First-principles data

(001)Si/Si₄O₅N₂ structure, Si atom (bonded to 1 H at 1.53 Å, 1 O at 1.64 Å and 2 Si at 2.35 to 2.38 Å; 2.2 Å from the defect's centre; 1.0 Å into the Si from the interface) at a regular Si-Si bond with added F (charge 0; spin moment 1 μB; 0.9 Å into the Si from the interface) in a stack by PBEsol ΔSCF on HSE06 geometries (remark: atoms' shifts narrowly missed their lab check; one small model of the interface; a bond of the stack has broken; the frozen core made Si's shifts 12% too large in test molecules) -> Si 2p chemical shift due to initial-state effects, relative to the same atom in the defect-free system -0.29 eV, final-state (screening) contribution to the Si 2p binding energy shift relative to the same atom in the defect-free structure 0.09 eV